At the GGA-PBEsol level, AlGa2P3 in #119 (uniaxially strained by -0.5% along [100]) shows a strain-induced change in total energy of 0.234 meV atom⁻¹ and an applied uniaxial stress (σ > 0 for tension) of -0.674 GPa.
According to MACE-MPA-0 (machine-learned potential), SnBi2ZnO6 in #146 has an average volume per atom of 14.0 Å³/atom.
At the GGA-PBEsol level, CdSrF4 in #123 (in the unit cell of SrPbF4) shows a wavenumber of the lowest-lying optical phonon at the Brillouin zone centre (negative if imaginary) of -37.97 cm^-1, a ⟨ε_∞⟩ of 2.537, a directionally averaged long-wavelength refractive index of 1.593 and a Δn (n_e − n_o) of -0.013.
At the r²SCAN level, half-Heusler CoTiSb in #216 shows an electron effective mass m* of 2.02 mₑ.